{"formula": "ScHfZn2", "sg": "Fm-3m", "case": "(110) surface, 9.3 Å film", "xc": "DFT (LDA)", "work function φ [eV]": 3.67}
{"formula": "ordered Zr0.75Ti0.25Te2", "case": "Bi dopant on a Te site (next to 1 Ti and 2 Zr) in a sheet, 1/24 substitution", "xc": "SevenNet-0 (machine-learned potential)", "substitution energy E_sub [eV]": 1.07}
{"formula": "monoclinic mercury thallium tin iodide (HgTl2SnI4)", "sg": "#12", "case": "neutral I interstitial, 24 atoms per supercell, pure elements as reference", "xc": "MACE-MPA-0+D3(BJ) (machine-learned potential)", "ΔE_f [eV]": -0.32}
{"formula": "cubic TiMnPtAl intermetallic", "sg": "#216", "case": "(110) surface, film 4.2 angstroms in thickness", "xc": "r²SCAN+rVV10", "remark": "doubtful", "net magnetic moment μ [μB per atom]": 0.65}
{"formula": "tetragonal Ga2S2Te", "sg": "#109", "xc": "DFT-r2SCAN", "K_0 [GPa]": 30}
{"formula": "MAX-phase Ta2GaC", "case": "Zn dopant on a Ga site, 1/8 substitution", "xc": "r²SCAN+SOC", "DOS within ~0.4 eV of E_F [states/eV per atom]": 0.338}
{"formula": "monoclinic La8P4SeS2", "sg": "#12", "xc": "DFT-r2SCAN", "E_f [eV per atom]": -1.96}
{"formula": "rhombohedral TiTaCo3Cu intermetallic", "sg": "#160", "case": "Zr dopant on a Ti site, 1/4 substitution", "xc": "DFT-HSE06", "remark": "doubtful: the cells may differ in a second way, such as a distortion that only some of them made, so their differences needn't come from the stated change", "DOS within ~0.4 eV of E_F [states/eV per atom]": 0.590}